At the HSE06 level, a Hf atom (bonded to 8 O at 2.01 to 2.80 Å; 2.2 Å into the amorphous HfO2 from the interface) in a stack of a-HfO$_{2}$ on a-In$_{3}$GaZn$_{2}$O$_{8}$ (remark: one small model of the interface) shows a ground-state intrinsic atomic orbital charge q$_{IAO}$ of Hf of 1.48 e.